| compound | space group | case | method | result |
|---|---|---|---|---|
| Mo2ZnO7 | P21, No. 4 | - | r²SCAN | optical dielectric constant 3.13; lowest optical phonon frequency ω_opt(Γ) 21 cm-1; highest zone-centre vibrational frequency including the LO shift 996 cm-1; average frequency of the IR-active modes 107 cm-1 |
| SnCdTl2Te4 | I-42m, No. 121 | temperature: 900, bands: hse06, carriers: holes, doping: 19 | perturbation theory (r²SCAN) | clamped-ion permittivity ε∞ used for AMSET transport calculations 11.7 |